a Si vacancy near the interface of Al2O3 on 4H-SiC(0001), 5.9 Å into the 4H-SiC from interface 1, the Si face, (0001), of 4H-SiC against Al2O3, at a site bonded to 4 C by HSE06 (remark: one site in one model; this method missed its lab check) -> disproportionation energy U_eff for 2 D^q → D^(q+1) + D^(q−1), q = -2 0.29 eV, disproportionation energy U_eff for 2 D^q → D^(q+1) + D^(q−1), q = -3 0.47 eV
vacancy on the Ga site near the interface of SiO₂ and GaN (11̄00), interface 2, 1.5 Å into GaN, 4×N coordination by HISS (remark: one site in one model; the defect moves or rebonds away from this site; the same calculation in HSE06 missed its lab check) -> disproportionation energy U_eff for 2 D^q → D^(q+1) + D^(q−1), q = +3 1.29 eV, disproportionation energy U_eff for 2 D^q → D^(q+1) + D^(q−1), q = +2 -0.15 eV, disproportionation energy U_eff for 2 D^q → D^(q+1) + D^(q−1), q = +1 -0.52 eV, disproportionation energy U_eff for 2 D^q → D^(q+1) + D^(q−1), q = 0 1.25 eV